Calculated properties

crystal, symmetry, measured, theory, magnetic moment [μB/atom]
hexagonal TaFeB, #189, -, r2SCAN meta-GGA, 0.1
monoclinic Y2MnCoSi2C, #8, -, r2SCAN meta-GGA, 0.0
rhombohedral Co3RhS6, #148, -, r2SCAN meta-GGA, 0.0
triclinic AgCu2ZrCl8, #2, -, r2SCAN+rVV10, 0.0
orthorhombic CrRh5Pt6, #71, -, r2SCAN meta-GGA, 0.1
monoclinic PuCl4, #13, -, r2SCAN+rVV10, 0.8
monoclinic K2CuVCl6, #5, -, r2SCAN+U+rVV10, 0.2
monoclinic Sc2Co17C2, #12, -, r2SCAN meta-GGA, 1.4
monoclinic Nb2V4Co3C3, #15, -, r2SCAN meta-GGA, 0.2
orthorhombic Gd4C2Br3, #62, -, r2SCAN meta-GGA, 0.0
hexagonal VNi6Cu, #187, -, r2SCAN meta-GGA, 0.0
trigonal Eu2O2S, #164, -, r2SCAN meta-GGA, 2.4
monoclinic Bi2NiMnO6, #14, Bi2NiMnO6 (C2): saturation moment per atom 0.4 μB (bulk), r2SCAN+U, 0.5
orthorhombic LiMnCr2F8, #35, -, r2SCAN+U, 0.2
cubic Mn2RhSi, #216, -, r2SCAN meta-GGA, 0.0
AgZnF5, C2/c, -, r2SCAN meta-GGA, 0.0
orthorhombic Sc5Ir2Sn4, #55, -, r2SCAN meta-GGA, 0.0
orthorhombic La12Co5Zn, #71, -, r2SCAN meta-GGA, 0.0
tetragonal USiO4, #141, -, r2SCAN+U, 0.0
tetragonal RbAc2CoO5, #127, -, r2SCAN+U, 0.2
triclinic BaAg2ZnF8, #2, -, r2SCAN meta-GGA, 0.0
rhombohedral Zr2PtAl3, #166, -, r2SCAN meta-GGA, 0.0
C24H32CuN4O6, P-1, -, r2SCAN+rVV10, 0.0
Li4Fe2SiO7, P-1, -, r2SCAN+U, 0.0
VAu3, P4/mmm, -, r2SCAN meta-GGA, 0.0
Ce3Ag4Ge4, Immm, -, r2SCAN meta-GGA, 0.0
monoclinic Sr6FeIr2O12, #12, -, r2SCAN+U, 0.4
rhombohedral FrBa2Ni2F9, #160, -, r2SCAN+U, 0.0
orthorhombic LiNpBr4, #74, -, r2SCAN+rVV10, 0.0
trigonal SrRuTeO6, #149, -, r2SCAN meta-GGA, 0.0
cubic Mn4P6N12S, #217, -, r2SCAN meta-GGA, 0.0
trigonal CaEuAu2Bi2, #156, -, r2SCAN+rVV10, 1.2